First-principles data

- intermetallic TiFeMo (Imma, orthorhombic): PBEsol ΔE<sub>f</sub> -0.11 eV per atom
- cobalt phosphosulfide (P2<sub>1</sub>3, cubic): r2SCAN ΔE<sub>f</sub> -0.62 eV per atom
- barium iridium oxide (BaIr<sub>2</sub>O<sub>6</sub>) (P-31m, trigonal): PBEsol ΔE<sub>f</sub> -1.35 eV per atom
- S1 Se3 Zn4 (Cm, monoclinic): HSE06 ΔE<sub>f</sub> -0.89 eV per atom
- copper cobalt sulfide (CuCoS<sub>2</sub>) (P2<sub>1</sub>/m, monoclinic): SCAN+rVV10 ΔE<sub>f</sub> -0.49 eV per atom
- Al3 In2 La3 Mg1 Y3 (Imm2, orthorhombic): vdW-DF3-opt1 (remark: doubtful: it includes the strain energy of another functional's geometry) ΔE<sub>f</sub> -0.39 eV per atom
- Co1 Fe1 Hf1 Mn2 Si4 Zr1 (P2, monoclinic): HSE06 (remark: doubtful) ΔE<sub>f</sub> -0.53 eV per atom
- As1 Sb1 Sr2 Zn1 (P2<sub>1</sub>/m, monoclinic): MACE-MPA-0 (machine-learned potential) ΔE<sub>f</sub> -0.88 eV per atom
- calcium zinc sulfide (Ca<sub>2</sub>Zn<sub>3</sub>S<sub>5</sub>) (R3m, rhombohedral): TM (remark: doubtful: it includes the strain energy of another functional's geometry) ΔE<sub>f</sub> -1.14 eV per atom
- magnesium zinc arsenide (Mg<sub>2</sub>ZnAs<sub>2</sub>) (P3m1, trigonal): HSE06 (remark: doubtful: it includes the strain energy of another functional's geometry) ΔE<sub>f</sub> -0.59 eV per atom
- intermetallic La<sub>6</sub>ZnGaIn<sub>4</sub> (I4/mmm, tetragonal): PBEsol ΔE<sub>f</sub> -0.49 eV per atom
- InGa5BSb7 (R3m): rev-vdW-DF2 (remark: doubtful: it includes the strain energy of another functional's geometry) ΔE<sub>f</sub> 0.05 eV per atom
- Al1 O2 P1 S2 (P1, triclinic): MS2 (remark: doubtful: it includes the strain energy of another functional's geometry) ΔE<sub>f</sub> -1.67 eV per atom
- TaTi3CN3 (P4mm): HSE06 ΔE<sub>f</sub> -1.47 eV per atom
- intermetallic TaRuIrRh (Pmmm, orthorhombic): PET-OMat-S (machine-learned potential) ΔE<sub>f</sub> -0.52 eV per atom
- Y6NiPdAg4 (C2/m): HSE06 ΔE<sub>f</sub> -0.44 eV per atom